Computed values

compound; symmetry; functional; result
monoclinic intermetallic La₄Ir₂In₅; #10; r²SCAN; (ρλ)_max (worst transport axis) 27.7 ×10⁻¹⁶ Ω m²
NbCoRhCu; F-43m; r²SCAN; "L* value 79; a* 4; CIELAB b* -3; chroma C* 5"
cubic strontium silver nitride (Sr₃AgN); #221; r²SCAN+rVV10; average volume per atom 28.0 Å³/atom
monoclinic intermetallic HfAu₆Zn; #12; r²SCAN; density of states at the Fermi energy 0.30 per eV per atom
Sr8Ag2P; C2/m; r²SCAN+rVV10; "avg. Bader charge (Sr) 0.75 e; avg. Bader charge (Ag) -1.73 e; avg. Bader charge (P) -2.16 e"
hexagonal radium gallium nitride (Ra₃GaN₃); #176; r²SCAN+rVV10; "plasma frequency ω_p 0.34 eV; v_F,rms 2.54 ×10⁵ m/s; lowest free-carrier plasma energy 0.27 eV; max. plasma freq. 0.37 eV"
tetragonal intermetallic CuAu₆Al; #139; r²SCAN; density of states at the Fermi energy including spin-orbit interaction 0.25 per eV per atom
Ho5Pt4; Pnma; r²SCAN; average volume per atom 22.4 Å³/atom